formula, symmetry, case, functional, remark, result
C14H9I, Pnma, at 3 GPa, vdW-DF2, doubtful, reciprocal of the direction-averaged inverse hole effective mass 1.873 mₑ
NbMoCr3C2, Cm, +1% uniaxial strain along [001], r²SCAN, -, volume 10.8 Å^3/atom
Cu₂CdGeSe₂Te₂, Fmm2, uniaxial strain ∥ [100]: -2.4%, BEEF-vdW, -, volume 27.2 Å^3/atom
Ca₃Y, Cmmm, at 4 GPa, PET-MAD-S 1.6 (machine-learned potential), -, volume 34.0 Å^3/atom
Fe₃Al, Fm3̄m, -, PBEsol, -, volume 11.3 Å^3/atom
LuSiO, R-3m, -, HSE06, doubtful, effective mass of electrons 0.84 mₑ
Mg₃VNi₄, R3̄m, uniaxial strain ∥ [112̄0]: -2.4%, BEEF-vdW, -, calculated Eg 0.00 eV
Hg₄Ag, I4/m, -, SOGGA, -, "near-Fermi-level density of states (DOS, window half-width ≈ 0.2 eV) 0.313 states/eV per atom"